[r2SCAN] Sb8PTe11, nanosheet: calculated widest band gap in the vicinity of the Fermi level = 0.915 eV, calculated HOMO-LUMO gap = 0.000 eV